{"compound": "rutile germanium dioxide", "space_group": "P4₂/mnm", "system": "selenium-for-germanium substitution, 1 in 16", "method": "r²SCAN", "ΔE_sub [eV]": 5.4}
{"compound": "tetragonal barium titanate", "system": "lutetium-for-barium substitution, 1 in 8", "method": "optB88-vdW", "remark": "doubtful: it includes the strain energy of another functional's geometry", "ΔE_sub [eV]": 0.6}
{"compound": "hexagonal calcium iridate (CaIrO₃)", "space_group": "P6₃22", "system": "rhodium-for-iridium substitution, 1 in 6", "method": "PBEsol", "ΔE_sub [eV]": -0.4}
{"compound": "M-type lutetium tantalate", "space_group": "C2/c", "system": "phosphorus-for-oxygen substitution (3-fold site), 1 in 16", "method": "MACE-MPA-0 (machine-learned potential)", "ΔE_sub [eV]": 7.5}